Simulation summary

crystal	case	method	remark	core-level In 3d binding-energy shift (relative to its element's mean in the defect-free film) [eV]
amorphous InGaZnO4 with a low mass density of 5.24 g cm⁻³	In atom (with a share of the trapped electrons; neighbours O at 2.12, 2.14, 2.39 and 2.43 Å; nearest metal Ga at 2.64 Å; 1.92 Å from the defect) at an O vacancy (charge 0; the missing O was bonded to 1 In, 1 Ga and 2 Zn; nearest metals Ga at 1.5 Å, In at 1.9 Å, Zn at 2.4 Å, Zn at 2.5 Å and Zn at 3.6 Å)	LAK ΔSCF on r2SCAN geometries	not checked against measurements; a learned potential made the glass	0.02
a-InGaZnO (In:Ga:Zn = 2:1:1)	In atom (with a share of the trapped electrons; neighbours O at 2.09, 2.31, 2.34, 2.48 and 2.59 Å; nearest metal In at 3.18 Å; 1.75 Å from the defect) at an O vacancy (charge 0; the missing O was bonded to 2 In and 1 Ga; nearest metals In at 1.6 Å, In at 1.8 Å, In at 2.7 Å, Ga at 2.8 Å and Ga at 3.4 Å)	LAK ΔSCF on r2SCAN geometries	not checked against measurements; a learned potential made the glass	-0.01
amorphous In-Ga oxide (In:Ga = 1:1)	In atom (with a share of the trapped electrons; neighbours O at 2.09, 2.19, 2.29 and 2.38 Å; nearest metal In at 2.87 Å; 1.55 Å from the defect) at an O vacancy (charge 0; the missing O was bonded to 2 In and 1 Ga; nearest metals In at 1.6 Å, In at 1.8 Å, Ga at 2.2 Å, Ga at 3.6 Å and Ga at 3.7 Å)	HSE06 ΔSCF on r2SCAN geometries	not checked against measurements; a learned potential made the glass	-0.61
a-InGaZnO (In:Ga:Zn = 5:1:6)	In atom (with a share of the trapped electrons; neighbours O at 2.20, 2.23 and 2.25 Å; nearest metal Zn at 2.72 Å; 1.54 Å from the defect) at an O vacancy (charge 0; the missing O was bonded to 3 In and 1 Zn; nearest metals In at 1.5 Å, Zn at 1.8 Å, In at 2.3 Å, In at 2.9 Å and Zn at 3.3 Å)	r2SCAN ΔSCF	not checked against measurements; a learned potential made the glass	-0.03
a-InGaZnO (In:Ga:Zn = 1:1:2)	In atom (with a share of the trapped electrons; neighbours O at 2.14, 2.17, 2.34 and 2.45 Å; nearest metal Zn at 2.62 Å; 1.8 Å from the defect) at an O vacancy (charge 0; the missing O was bonded to 2 In and 2 Zn; nearest metals Zn at 1.7 Å, In at 1.8 Å, In at 2.5 Å, Zn at 2.6 Å and Zn at 3.5 Å)	r2SCAN ΔSCF	not checked against measurements; a learned potential made the glass	-0.37
a-InGaZnO (In:Ga:Zn = 4:2:3)	In atom (neighbours O at 2.01, 2.07, 2.08 and 2.58 Å; H at 1.89 Å; nearest metal Ga at 3.07 Å; 1.89 Å from the defect) at an O vacancy holding one H (charge +1; as H on metal; the missing O was bonded to 2 In and 2 Zn; nearest metals In at 2.0 Å, Zn at 2.2 Å, In at 2.3 Å, Zn at 2.6 Å and In at 3.4 Å)	r2SCAN ΔSCF	not checked against measurements; a learned potential made the glass; without the cell's charged background, about 0.2 eV higher per unit of positive charge	0.49
a-InGaZnO (In:Ga:Zn = 10:1:1)	In atom (with a share of the trapped electrons; neighbours O at 2.07, 2.16, 2.25 and 2.55 Å; nearest metal Ga at 2.57 Å; 5.26 Å from the defect) at interstitial H (charge -1; as a hydroxyl; nearest metals In at 2.6 Å, Ga at 2.7 Å, In at 2.7 Å, In at 3.1 Å and Zn at 3.2 Å)	r2SCAN ΔSCF	not checked against measurements; a learned potential made the glass; metals trap two of the electrons, and in HSE06 such forms are almost never as stable as charge +1; includes a lasting rearrangement of the glass; without the cell's charged background, about 0.2 eV higher per unit of positive charge	-0.19
a-InGaZnO (In:Ga:Zn = 1:1:4)	In atom (with a share of the trapped electrons; neighbours O at 2.07, 2.09 and 2.27 Å; nearest metal Zn at 2.45 Å; 4.27 Å from the defect) at interstitial H (charge -1; as a hydroxyl; nearest metals Ga at 2.5 Å, Zn at 2.6 Å, Zn at 2.6 Å, In at 2.6 Å and Zn at 2.7 Å)	HSE06 ΔSCF on r2SCAN geometries	not checked against measurements; a learned potential made the glass; it may ionize in a larger cell; metals trap two of the electrons, and in HSE06 such forms are almost never as stable as charge +1; without the cell's charged background, about 0.2 eV higher per unit of positive charge	-0.84